HSE06 gives Li2Er2B2SeO10 (P21/c) (remark: 4f levels left out) a calculated lowest direct bandgap of 4.56 eV. r2SCAN predicts that rhombohedral Mn6Fe7 (R-3m, no. 166) has a magnetization M of 0.00 μB per atom. Boltzmann equation in r2SCAN+rVV10, with Al's mass set to 119 gives chalcopyrite CuAlSe2 (I-42d, no. 122) (temperature: 300, mass of: Al, mass: 119.0) a directionally averaged κL at 300 K from the r2SCAN phonon BTE with one element's mass altered of 9.14 W/(m·K), a lattice thermal conductivity along the most conductive direction at 300 K (BTE, r2SCAN, atomic mass of one element changed) of 9.99 W/(m·K), a lattice thermal conductivity along the least conductive direction at 300 K (BTE, r2SCAN, one element's atomic mass modified) of 8.71 W/(m·K), a r2SCAN-BTE phonon thermal conductivity anisotropy factor (highest/lowest direction) at 300 K after changing the atomic mass of one element of 1.15, a direction-averaged κL at 300 K without isotope scattering (r2SCAN phonon BTE, modified atomic mass for one element) of 9.19 W/(m·K) and a mean phonon Γ/ω at 300 K (r2SCAN BTE, atomic mass of one species altered) of 2.54 %. r2SCAN gives the (001) surface of orthorhombic Ca2Ge an ionization potential of 2.68 eV. r2SCAN+rVV10 predicts that cubic Y3CBi (Pm-3m, no. 221) has a bulk modulus B of 82 GPa. r2SCAN predicts that tetragonal Ti3Bi2 (P4/nmm, no. 129) has a volume of 23.8 Å³ per atom. r2SCAN gives cubic Na2MgTl (F-43m, no. 216) a spectral bandwidth of optical hyperbolicity of 0.00 eV, a metric chroma (C*) of 3, a perceptual lightness L* of 87.7, an a* value of 2, a b* (yellowness/blueness) of 3 and a minimum plasma energy over polarizations of 4.86 eV. r2SCAN predicts that orthorhombic Gd2(CN2)NBr (Cmmm, no. 65) has a bulk modulus B of 89 GPa. r2SCAN+U predicts that calcite-type VBO3 (R-3c) has a Λ50 (r2SCAN+U phonon BTE, 300 K) of 42.8 nm, a 4-phonon to total scattering rate ratio τ_4ph⁻¹/τ_tot⁻¹ for heat-carrying modes (phonon BTE, r2SCAN+U, 300 K) of 3.4 % and an increase in κL for isotopically pure versus natural material at 300 K in r2SCAN+U of 0.89 %. r2SCAN predicts that orthorhombic NaZnAl (Imma, no. 74) has a modulus of elasticity in shear of 32 GPa and an elastic modulus of 79 GPa. r2SCAN gives rhombohedral Zr4TlC3 (R-3m, no. 166) a bulk modulus B of 159 GPa. r2SCAN predicts that α-Sr3(PO4)2 (R-3m) (gap: HSE06, wavelength: 589, thickness: 500) has a calculated Kane energy at the minimum direct band gap of 0.04 eV. r2SCAN predicts that monoclinic CoTa6C3S6 (C2/m, no. 12) has a spectral bandwidth of optical hyperbolicity of 0.46 eV, a metric chroma (C*) of 6, a perceptual lightness L* of 65.1, an a* value of -1, a b* (yellowness/blueness) of -6 and a minimum plasma energy over polarizations of 0.97 eV. r2SCAN+U predicts that ScMoO2 (C2/c) has a calculated lowest direct bandgap of 0.58 eV and a calculated band gap in the presence of spin-orbit coupling of 0.40 eV. Boltzmann equation in r2SCAN+rVV10 predicts that hexagonal AlTe (P6_3/mmc, no. 194) has a r2SCAN BTE coherent share of κ_lat at 300 K of 0.27 %, a κL,max/κL,min at 300 K (r2SCAN, BTE) of 13.74, a 300 K lattice thermal conductivity (LTC) in the lowest-κ direction from r2SCAN Boltzmann transport calculations of 1.77 W/(m·K), a mean ratio of phonon line width to phonon frequency at 300 K (DFT-BTE, r2SCAN) of 0.51 % and an average κ_lat (r2SCAN+vdW, 300 K) of 16.8 W/(m·K). r2SCAN+rVV10 gives the (010) surface of AgCd2InS4 (Cm) an E_surf of 0.53 J/m2.